DFT results

h-BN (space group P63/mmc), N on B's site next to interstitial H, at the measured lattice, charge 0, spin 1/2, about Cs symmetry, nucleus: B with 3 N at 1.45 to 1.48 Å, 2.51 Å from the atom with the most spin, mean of 2 alike; r²SCAN on HSE06 geometries (remark: in a test radical the isotropic part was over 25% off the all-electron value); isotropic hyperfine parameter a for ¹¹B: 11.1 MHz; axial part b of the boron-11 hyperfine tensor (where A∥ = a + 2b): 2.90 MHz